With transition-state theory on HSE06-D3(BJ)//r²SCAN+rVV10 with a ωB97M-V cluster correction, we obtain for the etch step (*Ge)2GeCl2 + Cl(g) → (*Ge)GeCl3 + *Ge• (Cl• breaking the Ge-Ge back bond; once the site has reacted with 1 Cl2) on Ge(100)-(2×1), with one Cl on each dimer atom (1.28 nm² cell) (remark: r2SCAN+rVV10 missed its lab check on barriers; includes the strain of a crowded layer; semilocal DFT tends to lower or remove radicals' barriers; the path was followed in a higher electronic state; without the halogen atom's spin-orbit coupling) a log10 of the rate of crossing the barrier in s⁻¹ (from the gas at 1 Torr, per free site, 25 °C) of 3.6, a log10 of the rate of crossing the barrier in s⁻¹ (from the gas at 1 Torr, per free site, 250 °C) of 3.5 and a log10 of the rate of crossing the barrier in s⁻¹ (from the gas at 1 Torr, per free site, 600 °C) of 3.6.
Calculations on the reaction NH3(g) + CH3* → NH2* + CH4(g) (exchange with a surface group; the molecule's H atom bonds to the surface group's C atom, and the rest of the molecule stays on the surface) at a surface Ga atom on otherwise clean (10-10) surface of GaN subjected to +3.0% strain in the surface plane (H* on an N next to the site, 1.40 nm² cell) with transition-state theory on ωB97M-V//r²SCAN+rVV10 (remark: not checked against measurements) yield a log10 of the rate of crossing the barrier in s⁻¹ (from the gas at 1 Torr, per free site, 700 °C) of 1.2, a log10 of the rate of crossing the barrier in s⁻¹ (from the gas at 1 Torr, per free site, 900 °C) of 1.5, a log10 of the rate of crossing the barrier in s⁻¹ (from the gas at 1 Torr, per free site, 1100 °C) of 1.7, a log10 of the rate constant of crossing the barrier in s⁻¹ (from the adsorbed state, 700 °C) of 4.9, a log10 of the rate constant of crossing the barrier in s⁻¹ (from the adsorbed state, 900 °C) of 6.4 and a log10 of the rate constant of crossing the barrier in s⁻¹ (from the adsorbed state, 1100 °C) of 7.5.
With transition-state theory on HSE06-D3(BJ)//r²SCAN+rVV10, we obtain for the reaction O-InMe(dmp)* + H2O → O-In(OH)(dmp)* + CH4 (co-reactant's ligand exchange; following O-H* + InMe2(dmp) → O-InMe(dmp)* + CH4; the grafted In is bonded to two O of the surface; dmp = 3-dimethylaminopropyl) on OH-functionalized amorphous InGaZnO₄ (6.9 groups/nm²) (in-plane supercell area of 1.16 nm²) (remark: r2SCAN+rVV10 missed its lab check on barriers; one patch of a glass that a learned potential made; the barrier may be largely the molecule's release from another site) a log10 of the rate of crossing the barrier in s⁻¹ (from the gas at 1 Torr, per free site, 100 °C) of -7.0, a log10 of the rate of crossing the barrier in s⁻¹ (from the gas at 1 Torr, per free site, 200 °C) of -5.0, a log10 of the rate of crossing the barrier in s⁻¹ (from the gas at 1 Torr, per free site, 300 °C) of -3.7, a log10 of the rate of crossing the barrier in s⁻¹ (from the gas at 1 Torr, per free site, 400 °C) of -2.7, a log10 of the rate constant of crossing the barrier in s⁻¹ (from the adsorbed state, 100 °C) of -5.3 and a log10 of the rate constant of crossing the barrier in s⁻¹ (from the adsorbed state, 200 °C) of -1.3.
Calculations on the reaction O-AlEt2* + H2O → O-AlEt(OH)* + C2H6 (co-reactant's ligand exchange; following O-H* + AlEt3 → O-AlEt2* + C2H6; the grafted Al is bonded to one O and one OH of the surface) on hydroxylated α-cristobalite SiO₂(101) with 4.9 single silanols per nm² (A = 1.63 nm² per surface cell) with transition-state theory on rev-vdW-DF2//r²SCAN+rVV10 (remark: r2SCAN+rVV10 missed its lab check on barriers) yield a log10 of the rate of crossing the barrier in s⁻¹ (from the gas at 1 Torr, per free site, 200 °C) of 4.9, a log10 of the rate of crossing the barrier in s⁻¹ (from the gas at 1 Torr, per free site, 300 °C) of 4.3, a log10 of the rate of crossing the barrier in s⁻¹ (from the gas at 1 Torr, per free site, 400 °C) of 3.9, a log10 of the rate constant of crossing the barrier in s⁻¹ (from the adsorbed state, 100 °C) of 5.3, a log10 of the rate constant of crossing the barrier in s⁻¹ (from the adsorbed state, 200 °C) of 6.7 and a log10 of the rate constant of crossing the barrier in s⁻¹ (from the adsorbed state, 300 °C) of 7.6.
With transition-state theory on r²SCAN+rVV10, we obtain for the reaction Ge2H6(g) → GeH3* + GeH3* (dissociative adsorption) at two neighbouring rebonded atoms at a step's foot (bare Ge and bare Ge) on otherwise H-passivated Si(001)-2×1 surface with rebonded SB steps (A = 4.73 nm² per surface cell) (remark: this method missed its lab check on barriers) a log10 of the rate of crossing the barrier in s⁻¹ (from the gas at 1 Torr, per free site, 400 °C) of 1.1, a log10 of the rate of crossing the barrier in s⁻¹ (from the gas at 1 Torr, per free site, 600 °C) of 1.2, a log10 of the rate of crossing the barrier in s⁻¹ (from the gas at 1 Torr, per free site, 800 °C) of 1.4, a log10 of the rate of crossing the barrier in s⁻¹ (from the gas at 1 Torr, per free site, 1000 °C) of 1.5, a log10 of the rate constant of crossing the barrier in s⁻¹ (from the adsorbed state, 400 °C) of 8.4 and a log10 of the rate constant of crossing the barrier in s⁻¹ (from the adsorbed state, 600 °C) of 9.3.
Calculations on the reaction Ga(CH3)3(g) + H* → Ga(CH3)2* + CH4(g) (exchange with a surface group; the two bonds swap partners) at a surface Si atom on H-Si(110) surface (in-plane supercell area of 1.25 nm²) with transition-state theory on RPBE//r²SCAN+rVV10 (remark: not checked against measurements) yield a log10 of the rate of crossing the barrier in s⁻¹ (from the gas at 1 Torr, per free site, 400 °C) of -12.9, a log10 of the rate of crossing the barrier in s⁻¹ (from the gas at 1 Torr, per free site, 600 °C) of -9.8, a log10 of the rate of crossing the barrier in s⁻¹ (from the gas at 1 Torr, per free site, 800 °C) of -7.8 and a log10 of the rate of crossing the barrier in s⁻¹ (from the gas at 1 Torr, per free site, 1000 °C) of -6.5.
Calculations on the reaction O-MoCl4* + H2O → O-MoCl3(OH)* + HCl (co-reactant's ligand exchange; following O-H* + MoCl5 → O-MoCl4* + HCl; the grafted Mo is bonded to one O of the surface) on hydroxylated α-Al2O3(0001), with 15.3 bridging OH per nm² (1.37 nm² cell) with transition-state theory on r²SCAN+rVV10 (remark: this method missed its lab check on barriers; the products lie above the transition state) yield a log10 of the rate of crossing the barrier in s⁻¹ (from the gas at 1 Torr, per free site, 100 °C) of 0.4, a log10 of the rate of crossing the barrier in s⁻¹ (from the gas at 1 Torr, per free site, 200 °C) of 0.7, a log10 of the rate of crossing the barrier in s⁻¹ (from the gas at 1 Torr, per free site, 300 °C) of 0.9, a log10 of the rate of crossing the barrier in s⁻¹ (from the gas at 1 Torr, per free site, 400 °C) of 1.1, a log10 of the rate constant of crossing the barrier in s⁻¹ (from the adsorbed state, 100 °C) of 1.4 and a log10 of the rate constant of crossing the barrier in s⁻¹ (from the adsorbed state, 200 °C) of 3.7.
With transition-state theory on r²SCAN+rVV10, we obtain for the etch step (*N)SiF3 + FNO(g) → *N(NO) + SiF4(g) (FNO breaking the last Si-N back bond; once the site has reacted with 2 HF) on a-Si₃N₄ (4.3 F nm⁻², 4.3 NH nm⁻²) (reacting Si initially has nearest neighbors F at 1.57, 1.58 and 1.58 Å and N at 1.67 Å and loses its bond to the one at 1.67 Å, 1.16 nm² cell) (remark: this method missed its lab check on barriers; a lower path may exist; its edge-sharing tetrahedra may be unusually reactive; one patch of a glass that a learned potential made; one site of one small amorphous model; the surface is metastable, as it has a lower form) a log10 of the rate of crossing the barrier in s⁻¹ (from the gas at 1 Torr, per free site, 25 °C) of 0.6, a log10 of the rate of crossing the barrier in s⁻¹ (from the gas at 1 Torr, per free site, 250 °C) of 0.6, a log10 of the rate of crossing the barrier in s⁻¹ (from the gas at 1 Torr, per free site, 600 °C) of 0.8, a log10 of the rate constant of crossing the barrier in s⁻¹ (from the adsorbed state, 25 °C) of 4.1, a log10 of the rate constant of crossing the barrier in s⁻¹ (from the adsorbed state, 250 °C) of 7.2 and a log10 of the rate constant of crossing the barrier in s⁻¹ (from the adsorbed state, 600 °C) of 8.8.
With transition-state theory on HSE06-D3(BJ)//r²SCAN+rVV10, we obtain for the reaction Si2H6(g) → SiH3* + SiH3* (dissociative adsorption) at the two atoms of one dimer (bare Si and bare Si) on H-terminated Si₀.₂₅Ge₀.₇₅(001)-(2×1) apart from the reaction site, pseudomorphically strained to Si (−3.0%) (A = 2.36 nm² per surface cell) (remark: r2SCAN+rVV10 missed its lab check on barriers; one random arrangement of the alloy) a log10 of the rate of crossing the barrier in s⁻¹ (from the gas at 1 Torr, per free site, 300 °C) of 3.4, a log10 of the rate of crossing the barrier in s⁻¹ (from the gas at 1 Torr, per free site, 400 °C) of 3.2, a log10 of the rate of crossing the barrier in s⁻¹ (from the gas at 1 Torr, per free site, 500 °C) of 3.0, a log10 of the rate constant of crossing the barrier in s⁻¹ (from the adsorbed state, 300 °C) of 8.6, a log10 of the rate constant of crossing the barrier in s⁻¹ (from the adsorbed state, 400 °C) of 9.1 and a log10 of the rate constant of crossing the barrier in s⁻¹ (from the adsorbed state, 500 °C) of 9.5.
With transition-state theory on HSE06-D3(BJ)//r²SCAN+rVV10, we obtain for the etch step HF(g) → F (on 1 Ti) + H (on 1 O) (HF splitting its H-F bond, starting over Ti and O) on pristine anatase TiO₂(101) (surface area of 1.16 nm² per cell) (remark: not checked against measurements) a log10 of the rate of crossing the barrier in s⁻¹ (from the gas at 1 Torr, per free site, 600 °C) of 4.6, a log10 of the rate constant of crossing the barrier in s⁻¹ (from the adsorbed state, 25 °C) of 10.1, a log10 of the rate constant of crossing the barrier in s⁻¹ (from the adsorbed state, 250 °C) of 11.0 and a log10 of the rate constant of crossing the barrier in s⁻¹ (from the adsorbed state, 600 °C) of 11.5.